Simulation summary

With r2SCAN, quasi-harmonic to first order, we obtain for orthorhombic CaB2C6 (No. 42) a mean Grüneisen parameter at 300 K by r2SCAN of 0.74 and a thermal pressure coefficient at 300 K by r2SCAN of 1.18 MPa/K.